DFT results

[HSE06] near-interfacial O_i defect in a SiO2/Si3N4 stack, 3.0 Å into the amorphous SiO2 from interface 1, bonded to 2 Si at charge 0, bonded to 2 Si at charge -2 (remark: one site in one model; shallow levels aren't counted; the defect moves or rebonds away from this site): stable charge state at the VBM of amorphous Si3N4 = 0.00 e, q at E_F = E_CBM of amorphous Si3N4 = -2 e